Simulation summary

formula	system	functional	remark	result
gas-phase reaction Zn(vinyl)Cl → ZnCl + vinyl	-	ωB97M-V//PBE0-D3(BJ)	not checked against measurements	bond dissociation enthalpy at 298 K 341.5 kJ/mol; Gibbs energy of reaction at 298 K and 1 bar 294 kJ/mol; Gibbs energy of reaction at 500 K and 1 bar 261 kJ/mol; Gibbs energy of reaction at 700 K and 1 bar 229 kJ/mol
gas-phase reaction BiCl2(NMe2) → BiCl2 + NMe2	-	PBE0-D3(BJ)	not checked against measurements	bond dissociation enthalpy at 298 K 178.5 kJ/mol; reaction entropy at 298 K and 1 bar 179 J/(mol K)
gas-phase reaction Rh(CO)3(NO) → Rh(CO)2(NO) + CO	-	CCSD(T)//PBE0-D3(BJ)	not checked against measurements; a large T1 diagnostic	bond dissociation enthalpy at 298 K 94.9 kJ/mol
gas-phase reaction Zr(CH2SiMe3)Cl3 → ZrCl3 + CH2SiMe3	-	ωB97M(2)//PBE0-D3(BJ)	not checked against measurements	bond dissociation enthalpy at 298 K 310.2 kJ/mol
gas-phase reaction MgCl(NH2) → MgCl + NH2	-	ωB97M(2)//PBE0-D3(BJ)	not checked against measurements	bond dissociation enthalpy at 298 K 339.2 kJ/mol
gas-phase reaction BiMe → Bi + Me	-	PBE0-D3(BJ)	not checked against measurements	bond dissociation enthalpy at 298 K 169.7 kJ/mol; reaction entropy at 298 K and 1 bar 110 J/(mol K)
gas-phase reaction MgCpBr → MgCp + Br	-	PBE0-D3(BJ)	not checked against measurements	bond dissociation enthalpy at 298 K 405.9 kJ/mol; reaction entropy at 298 K and 1 bar 126 J/(mol K)
the gas-phase reaction SnCl3I → SnCl3 + I	-	ωB97M(2)//PBE0-D3(BJ)	-	bond dissociation enthalpy at 298 K 242.6 kJ/mol
gas-phase reaction TaO(OH)3 → TaO(OH)2 + OH	-	PBE0-D3(BJ)	not checked against measurements	bond dissociation enthalpy at 298 K 517.3 kJ/mol; reaction entropy at 298 K and 1 bar 172 J/(mol K)
the gas-phase reaction IrCp(CO)(PH3) → IrCp(CO) + PH3	-	ωB97M-V//PBE0-D3(BJ)	not checked against measurements; a ground state's spin is unsure	bond dissociation enthalpy at 298 K 237.1 kJ/mol; Gibbs energy of reaction at 298 K and 1 bar 187 kJ/mol; Gibbs energy of reaction at 500 K and 1 bar 153 kJ/mol; Gibbs energy of reaction at 700 K and 1 bar 119 kJ/mol
gas-phase reaction SnH2(NCMe) → SnH2 + MeCN	NCMe: acetonitrile	ωB97M(2)//PBE0-D3(BJ)	not checked against measurements	bond dissociation enthalpy at 298 K 58.6 kJ/mol
gas-phase reaction PdCl2(PMe3)2 → PdCl2(PMe3) + PMe3	-	PBE0-D3(BJ)	not checked against measurements	bond dissociation enthalpy at 298 K 177.0 kJ/mol; reaction entropy at 298 K and 1 bar 178 J/(mol K)
the gas-phase reaction Cu(NH2) → Cu + NH2	-	PBE0-D3(BJ)	not checked against measurements	bond dissociation enthalpy at 298 K 239.7 kJ/mol; reaction entropy at 298 K and 1 bar 111 J/(mol K)
the gas-phase reaction CuCl(NH3) → CuCl + NH3	-	ωB97M(2)//PBE0-D3(BJ)	this method missed its lab check	bond dissociation enthalpy at 298 K 191.6 kJ/mol
the gas-phase reaction Ni(CO)3(py) → Ni(CO)3 + pyridine	py: pyridine	PBE0-D3(BJ)	this method missed its lab check	bond dissociation enthalpy at 298 K 70.6 kJ/mol; reaction entropy at 298 K and 1 bar 144 J/(mol K)
the gas-phase reaction ZnMe(vinyl) → ZnMe + vinyl	-	ωB97M(2)//PBE0-D3(BJ)	not checked against measurements	bond dissociation enthalpy at 298 K 346.6 kJ/mol